Simulation summary

Calculations on HfTaTe in P4/nmm with r2SCAN+rVV10 yield a bulk modulus K of 64 GPa.
With r²SCAN, we obtain for YNb2C3 in C2/m a ρ of 6.87 g/cm3, a ΔE vs. competing phases of 41 meV/atom, a cohesive energy of the solid of 7.21 eV per atom and an electronic density of states at the Fermi level N(EF) of 0.31 per eV per atom.
With r2SCAN+D4, we obtain for the (011) facet of (C16H17ONSe)(C16H17O2N) in P1, No. 1 a specific surface energy of 0.10 J/m².
Calculations on SrGa12O19 in P63/mmc with r²SCAN yield a ρ of 6.15 g/cm3, a ΔE vs. competing phases of -3 meV/atom and a cohesive energy of the solid of 4.98 eV per atom.